First-principles data

compound & system & method & remark & calculated mean position of the majority-spin In p level in the band gap with respect to the valence band top [eV] & calculated lower edge of the majority-spin In p in-gap level relative to the valence band maximum [eV] & calculated majority-spin In p gap-level top, E − E$_{VBM}$ [eV] & in-gap In p-level filling (majority spin) [%] & fraction of the majority-spin In p in-gap state localized on In [%] \\
\hline
4H polytype of SiC (P6₃mc) in which indium occupies 0.781% of the carbon sites (3.8×10²⁰ dopants per cm³) & periodic array of neutral dopants, site beside 4 Si (hexagonal), at the undoped r2SCAN lattice, site symmetry 3m, no spin-orbit coupling & DFT (r2SCAN) & not checked against measurements; another form is close in energy, and other methods may prefer it & 1.17 & 1.00 & 1.47 & 100 & 31 \\